Task: estimate the r²SCAN result for rhombohedral RbMoF6 [R-3].
Answer: net moment 0.1 μB per atom

Q: What does r²SCAN give for tetragonal Cu4MnSe4 [I-42m] (4 GPa)?
A: The net moment is 0.4 μB per atom.

Q: What does WC give for MnCo2Ge [Fm-3m] (-0.8% uniaxial strain along [111])?
A: The net moment is 1.2 μB per atom.
In experiments on unstrained MnCo2Ge (L21, Fm-3m), the saturation moment per atom is 1.28 μB (spontaneous magnetisation at 4.2 or 5 K).

Q: What does optB88-vdW give for orthorhombic MnCoRuSn [Pmmm]?
A: The net moment is 1.0 μB per atom.

Task: estimate the MN15-L result for tetragonal MnFeZn4 [P4/mmm].
Answer: net moment 1.1 μB per atom

Q: What does LDA+U give for tetragonal AgCuAsO4 [I-4] (strained +4.5% in shear between [100] and [001])?
A: The net moment is 0.1 μB per atom.

Q: What does MS0 give for 1T-vanadium(IV) telluride (biaxially strained by -4.5% in the (0001) plane)?
A: The net moment is 0.5 μB per atom.

Q: What does revTPSS give for trigonal MoRuIrO6 [P3m1] (biaxially strained by -0.5% in the (0001) plane)?
A: The net moment is 0.2 μB per atom.

Task: estimate the HSE result for cubic Rb2LiMoF6 [Fm-3m] (same cell size and shape as K2LiMoF6).
Answer: net moment 0.3 μB per atom

Q: What does TM give for Mn3Si [Pm-3n] (on the lattice of Mo3Si)?
A: The net moment is 2.5 μB per atom.

Task: estimate the r2SCAN+SOC result for B2 NiMn [Pm-3m] (+4.5% uniaxial strain along [001]).
Answer: net moment 2.3 μB per atom

Task: estimate the GGA-PBEsol result for triclinic MnGa2S2Se2 [P1].
Answer: net moment 0.7 μB per atom

Q: What does LAK give for SrNiMn2 [R3m] (remark: not the ground state)?
A: The net moment is 2.1 μB per atom.

Task: estimate the r2SCANh result for trigonal CrTiSi3C5 [P3m1] (biaxially strained by -1% in the (0001) plane).
Answer: net moment 0.2 μB per atom

Q: What does LDA (VWN) give for tetragonal FeBi2 [I4/mcm]?
A: The net moment is 0.7 μB per atom.

Task: estimate the r²SCAN result for cubic V6ZnAu [Pm-3].
Answer: net moment 0.4 μB per atom

Q: What does optB86b-vdW give for Fe2Ni [Fd-3m]?
A: The net moment is 1.6 μB per atom.

Task: estimate the r2SCAN+rVV10 result for D019 WCo3 (biaxially strained by +3% in the (10-10) plane).
Answer: net moment 0.5 μB per atom

Q: What does LC-ωPBE give for monoclinic nickel tantalate (NiTa2O6) [C2/m]?
A: The net moment is 0.2 μB per atom.

Q: What does HSE give for tetragonal Ti2Co [I4/mmm] (2 GPa)?
A: The net moment is 0.2 μB per atom.

Task: estimate the rVV10 result for monoclinic VPb2I6 [C2/m].
Answer: net moment 0.3 μB per atom

Q: What does LDA (VWN) give for tetragonal VCo3Al2 [P4/mmm] (+2.4% strain applied along the [001] axis)?
A: The net moment is 0.0 μB per atom.

Q: What does HISS give for tetragonal FePt2In [P4/mmm] (remark: not the ground state)?
A: The net moment is 0.9 μB per atom.

Task: estimate the GGA-PBEsol result for monoclinic Co3Ni2 [C2/m].
Answer: net moment 1.2 μB per atom
In the lab, Co0.6Ni0.4 (alloy, Fm-3m) shows a saturation moment per atom of 1.33 μB.